Computed values

Crystal	Case	Theory	Remark	Result
bare α-Al₂O₃(0001) slab	ordered monolayer of the carboxylic acid C12H24O2 (R-COOH → RCOO* + H*, R = undecyl, H* on a surface anion), surface density 5.11 molecules per nm², 1 in each cell	BEEF-vdW on rev-vdW-DF2 geometries	not checked against measurements	reaction energy per molecule (from the uncoated surface and the gas, negative if favourable) -2.48 eV
bare Ru(0001)	ordered monolayer of the thiol C11H25NS (R-SH → RS* + ½ H2, R = 11-aminoundecyl), 5.29 molecules per nm², 1 per cell	rev-vdW-DF2	not checked against measurements	reaction energy per molecule (from the uncoated surface and the gas, negative if favourable) -3.08 eV; reaction energy per area (from the uncoated surface and the gas, negative if favourable) -16.3 eV/nm²; work function of the uncoated surface 5.35 eV
bare (111)-oriented copper surface	ordered monolayer of the alkyne C20H38 (R-C≡CH → RCC* + ½ H2, R = octadecyl), surface density 3.64 molecules per nm², 1 in each cell	optB88-vdW on rev-vdW-DF2 geometries	not checked against measurements	reaction energy per molecule (from the uncoated surface and the gas, negative if favourable) -2.74 eV
bare (110)-oriented molybdenum surface	ordered monolayer of the phosphonic acid C4H11O3P (R-PO(OH)2 → RPO3H* + ½ H2, R = butyl), surface density 4.09 molecules per nm², 2 in each cell	optB88-vdW on rev-vdW-DF2 geometries	not checked against measurements	reaction energy per molecule (from the uncoated surface and the gas, negative if favourable) -3.20 eV
bare (110)-oriented tungsten surface	ordered monolayer of the alkyne C14H26 (R-C≡CH → RCC* + ½ H2, R = dodecyl), surface density 4.72 molecules per nm², 1 in each cell	r2SCAN+rVV10 on rev-vdW-DF2 geometries	not checked against measurements	reaction energy per molecule (from the uncoated surface and the gas, negative if favourable) -4.96 eV; work function of the uncoated surface 5.02 eV
clean (001) surface of monoclinic HfO₂	ordered monolayer of the sulfonic acid C4H10O3S (R-SO3H → RSO3* + H*, R = butyl, H* on a surface anion), surface density 2.53 molecules per nm², 2 in each cell	r2SCAN+rVV10 on rev-vdW-DF2 geometries	not checked against measurements; includes a rearrangement of the surface	reaction energy per molecule (from the uncoated surface and the gas, negative if favourable) -3.63 eV
bare Co(0001)	ordered monolayer of the sulfonic acid C18H38O3S (R-SO3H → RSO3* + ½ H2, R = octadecyl), 4.76 molecules per nm², 1 per cell	optB88-vdW on rev-vdW-DF2 geometries	not checked against measurements	reaction energy per molecule (from the uncoated surface and the gas, negative if favourable) -3.48 eV